DFT-r2SCAN gives GeNb16V15O80 (Cm) (remark: the magnetic order is undecided) a net magnetic moment μ of 0.01 Bohr magnetons per atom.
r2SCAN+U gives SnMnNa2O4 (P2/m) a net magnetic moment μ of 0.00 Bohr magnetons per atom.
DFT-HSE06 gives MgGeTeO6 (P312) a net magnetic moment μ of 0.00 Bohr magnetons per atom.
r2SCAN+rVV10 gives HgTaTe2 (R-3m) a net magnetic moment μ of 0.00 Bohr magnetons per atom.
r2SCAN+rVV10 predicts that α-Bi2Pd (C2/m) has a net magnetic moment μ of 0.00 Bohr magnetons per atom.
DFT-r2SCAN gives Ga2ZnY3 (Cmcm) a net magnetic moment μ of 0.15 Bohr magnetons per atom.
r2SCAN+rVV10 gives RbLuSe2 (R-3m) a net magnetic moment μ of 0.00 Bohr magnetons per atom.
vdW-DF-cx predicts that BiSbTe3 (R3m) has a net magnetic moment μ of 0.00 Bohr magnetons per atom.
DFT-r2SCAN gives SnTi3B (Pm-3m) a net magnetic moment μ of 0.00 Bohr magnetons per atom.
DFT-r2SCAN predicts that Ga7Ni3 (Im-3m) has a net magnetic moment μ of 0.00 Bohr magnetons per atom.
r2SCAN+rVV10 predicts that Bi2AgCa (P4/nmm) has a net magnetic moment μ of 0.00 Bohr magnetons per atom.
DFT-r2SCAN gives CaB2C6 (Fmm2) a net magnetic moment μ of 0.00 Bohr magnetons per atom.
HSE06+D3 gives Sb3AsSe6 (P2_1/m) a net magnetic moment μ of 0.00 Bohr magnetons per atom.
DFT-r2SCAN gives NaScSi2O6 (C2/c) a net magnetic moment μ of 0.00 Bohr magnetons per atom.
r2SCANh gives Cu16Zn8Sn7GeS32 (Cm) a net magnetic moment μ of 0.00 Bohr magnetons per atom.
DFT-PBEsol gives LaNiO3 (R-3c) (remark: the magnetic order is undecided) a net magnetic moment μ of 0.03 Bohr magnetons per atom.
DFT-r2SCAN predicts that inverse Heusler AlCoFe2 has a net magnetic moment μ of 1.54 Bohr magnetons per atom.
DFT-r2SCAN predicts that SnAlPd4Mn2 (P4/mmm) (remark: the magnetic order is undecided) has a net magnetic moment μ of 0.00 Bohr magnetons per atom.
DFT-r2SCAN predicts that Ru3BaO9 (P2_1/m) has a net magnetic moment μ of 0.00 Bohr magnetons per atom.
DFT-r2SCAN predicts that PmS2 (P21/c) (remark: 4f moments left out) has a net magnetic moment μ of 0.00 Bohr magnetons per atom.
r2SCANh gives Al15GaZn8O32 (R-3m) a net magnetic moment μ of 0.00 Bohr magnetons per atom.
r2SCAN+rVV10 predicts that Bi2Sn5In2 (C2/m) has a net magnetic moment μ of 0.00 Bohr magnetons per atom.
DFT-r2SCAN gives Ti2Ge (P-62m) a net magnetic moment μ of 0.00 Bohr magnetons per atom.
r2SCAN+rVV10 gives rocksalt ZrP a net magnetic moment μ of 0.00 Bohr magnetons per atom.
r2SCAN+rVV10 predicts that Ca3C3Cl2 (Cmcm) has a net magnetic moment μ of 0.00 Bohr magnetons per atom.
DFT-r2SCAN predicts that GaNb36Si23 (Pmm2) has a net magnetic moment μ of 0.00 Bohr magnetons per atom.
r2SCAN+rVV10 predicts that Y2CoC (Immm) has a net magnetic moment μ of 0.00 Bohr magnetons per atom.
r2SCAN+U predicts that Cr8Y7LuTe8O48 (P-1) has a net magnetic moment μ of 0.00 Bohr magnetons per atom.
DFT-r2SCAN gives Ta22Cu3S36 (Cm) a net magnetic moment μ of 0.00 Bohr magnetons per atom.
HSE06+D3 gives chalcopyrite CuBS2 a net magnetic moment μ of 0.00 Bohr magnetons per atom.
DFT-r2SCAN predicts that FeYSi3 (I4mm) has a net magnetic moment μ of 0.00 Bohr magnetons per atom.
r2SCAN+rVV10 gives HfAg2Rb2S4 (C222) a net magnetic moment μ of 0.00 Bohr magnetons per atom.